DFT results

Formula & Case & Theory & Remark & Direct multiphonon-emission cross section for valence-band hole capture at 450 K, q = -1 [cm²] \\
\hline
β-trisilicon tetranitride & B atom occupying a Si lattice site neighboring a C atom occupying a Si lattice site, spin state with total moment 1 μB for defect charge 0 and 0 μB for defect charge -1, metastable form of the defect at charge -1 & HSE06 + one-dimensional multiphonon theory & the pair isn't bound at some charges; from an extrapolated curve; such values missed their lab check badly, and real capture can be far faster & 1.3e-14 \\